HSE06 predicts that Ca2N2S in C2/c (uniaxially strained by +0.8% along [010]) has an average volume per atom of 18.2 Å^3/atom.

PBEsol predicts that Y3Sc2GaN6 (yttrium scandium gallium nitride) in C2/m has a vt (polycrystal) of 4.381 km/s and a Debye characteristic temperature from elastic data of 622.9 K.

HSE06 predicts that Hf2TiZr6Ag3 intermetallic in Cmmm ((001) biaxial strain, ε = -1.5%) has a near-Fermi-level density of states (DOS, window half-width ≈ 0.4 eV) of 0.682 states/eV per atom, a strain energy Es of 4.154 meV/atom and an avg. in-plane stress (+ = tension) of -2.029 GPa.

MN15-L gives HfAl2 intermetallic in Cmmm a calculated VBM–CBM gap of 0.00 eV.

HSE06 gives Y2PtNi intermetallic in P4/mmm a formation energy of -0.85 eV/atom.

r2SCAN predicts that Hf2Zn intermetallic in I4/mmm has an average volume per atom of 19.5 Å^3/atom.

HSE06 gives Sr2CaSb2 (strontium calcium antimonide) in Cmc2_1 a calculated Eg^dir of 1.873 eV.

r2SCAN+D3(BJ) gives FeO4 in I-42m (at 6 GPa) (remark: doubtful: two programs disagree under rVV10) a calculated VBM–CBM gap of 0.44 eV.

r2SCAN gives AgCu2PS4 in Pmn21 (+0.8% biaxial strain in the (001) plane) a static relative permittivity of 9.7.

SCAN predicts that YSc4GaN6 (yttrium scandium gallium nitride) in P-3m1 (remark: doubtful: it includes the strain energy of another functional's geometry) has a formation energy of -1.78 eV/atom.

MACE-MPA-0 (machine-learned potential) gives FeB-type HfSi ((100) biaxial strain, ε = +0.5%) (remark: without LO-TO splitting) a highest optical phonon frequency at Γ of 348 cm-1.

PBEsol predicts that HfRuVN3 (hafnium ruthenium vanadium nitride) in Imm2 (constrained to the HfTiVN3 lattice) has a calculated VBM–CBM gap of 0.00 eV.

PBEsol predicts that Zr2NbVN4 (zirconium niobium vanadium nitride) in Pmm2 has a Debye characteristic temperature from elastic data of 675.4 K.

revTPSS gives Ba2RuRhGe2 (barium ruthenium rhodium germanide) in P-4m2 a formation energy of -0.60 eV/atom.

mBJ predicts that InAsO4 in Cmcm has a calculated VBM–CBM gap of 4.06 eV.

HSE06 predicts that CaMg2Cd3 intermetallic in P4/mmm has a near-Fermi-level density of states (DOS, window half-width ≈ 0.2 eV) of 0.305 states/eV per atom.